Calculations on a surface Ti atom (bonded to 5 N, and to B of the adsorbate; level with the adsorbate-free surface's top heavy atom) beside the adsorbed product of the step B2H6 → H* + B2H5* (B2H6 dissociates at its B-H bond) on pristine TiN (100) facet (adsorption density 0.86 nm⁻²) with r2SCAN+rVV10 (remark: the product may have lower forms) yield a shortest Ti–N bond of 2.12 Å, a largest bond length d(Ti–N) of 2.17 Å and a surface–adsorbate Ti–B bond length of 2.32 Å.